trigonal CsZnBiF<sub>6</sub> (space group P312) by GGA-PBEsol (remark: without LO-TO splitting) → highest Γ-point phonon frequency 427 cm-1